InSnI3 (C2/m), (110) surface, 4.3 Å film | SOGGA | calculated smallest direct gap 2.449 eV
tetragonal GeS2 (P42/nmc, No. 137), Cr-for-Ge substitution, 1 of 8 replaced | mTASK | net spin moment of the cell 2 μB | largest spin moment on one atom 2.588 μB
1T-VS2, Fe-for-vanadium substitution, dopant: Fe, 25% | r²SCAN+D3(BJ) (remark: doubtful) | lattice constant a 3.216 Å | lattice constant c 5.715 Å | mean distance from the doped site to its 6 nearest neighbours 2.284 Å | change in volume per atom -1.973 %
tetragonal Au3Cu2Ge (P4/mmm, No. 123), Pb-for-Ge substitution, 1 of 4 replaced | HISS | density of states within about 0.4 eV of the Fermi level 0.259 states/eV per atom